| Crystal | System | Theory | Result |
|---|---|---|---|
| pre-reaction complex of the gas-phase ligand exchange SiH(CH3)3 + AlCl3 → SiHCl(CH3)2 + Al(CH3)Cl2 | spin multiplicity 1 | ωB97X-D3(BJ) | Si–C separation for the bond that undergoes scission in the reaction 1.85 angstrom; Mayer bond order of the reaction's scissile Si–C bond 1.17; Al–Cl separation for the bond that undergoes scission in the reaction 2.10 angstrom; Mayer bond order of the reaction's scissile Al–Cl bond 1.14; r(Si–Cl) for the bond made in the reaction 3.64 angstrom; Mayer bond order of the Si–Cl bond formed in the reaction 0.03 |
| first transition state (TS1) for HF2⁻ attack on Si(NH2)3-CH2SiH3 (a cluster representing SiCN) leading to Si–C bond rupture in water | 3 further explicit waters, etchant at 1 mol/L, associative path; at this point: Si-F forms | B3LYP-D4/C-PCM | Si–C distance to the leaving group 1.882 angstrom; imaginary frequency (absolute value) 142 1/cm; Si-F distance (forming bond) 2.335 angstrom; ∠(incoming group···central atom–leaving group) 174 deg |
| the second transition state in the aqueous cleavage of the Si-C bond of Si(OSiH3)3-CH3 (a cluster model of a low-k organosilicate) by OH⁻ | 3 further explicit waters, etchant at 1 mol/L, associative path; at this point: Si-C breaks and H transfer | B3LYP-D4/C-PCM | Si–C distance to the leaving group 2.581 angstrom; imaginary frequency (absolute value) 713 1/cm |
| second transition structure along the aqueous reaction pathway for water-induced Si–C scission in SiCN modeled as a Si(NH2)3-CH2SiH3 cluster | 3 further explicit waters, in pure water, associative path; at this point: Si-O forms and 2 H transfers | B3LYP-D4/C-PCM | Si–C distance to the leaving group 1.912 angstrom; imaginary frequency (absolute value) 98 1/cm; Si-O distance (forming bond) 2.540 angstrom; ∠(incoming group···central atom–leaving group) 79 deg |